DFT results

r²SCAN run on BaRh2Si9 in C2/c, (010) surface finished: surface energy σ = 1.09 J/m²
r²SCAN run on Th3IrTe2 in C2/m, (10-1) face finished: ΔE_ads of undissociated H2O at the r²SCAN level = -1.04 eV